First-principles data

With SevenNet-0 (machine-learned potential), we obtain for NbO8Sc2Ta (space group Pmma, No. 51) (2 + 2 superlattice) an E_form of -3.1 eV atom⁻¹.